a single ruthenium adatom on Cu(100) whose surface layer is a quarter Ir was studied in RPBE (remark: not checked against measurements; the adatom is metastable, as it's lower once it enters or rearranges the surface; the added element's arrangement is assumed), where its adatom migration barrier for hopping in the most favorable direction equals 1.093 eV and its activation energy for adatom exchange with a surface atom equals 0.374 eV.

Within r2SCAN+rVV10, a single Ru adatom on two layers of pseudomorphic W on Mo(110) (remark: not checked against measurements; the added element's arrangement is assumed) is found to have an adatom migration barrier for hopping in the most favorable direction of 0.870 eV.

a single ruthenium adatom on W(110) whose surface layer is a quarter Cu was studied in RPBE (remark: not checked against measurements; the added element's arrangement is assumed), where its adatom migration barrier for hopping in the most favorable direction equals 1.278 eV and its activation energy for adatom exchange with a surface atom equals 1.039 eV.

an individual Rh atom on the (0001) surface of Ru was studied in r2SCAN+rVV10 (remark: this method missed its lab check on barriers), where its adatom migration barrier for hopping in the most favorable direction equals 0.399 eV.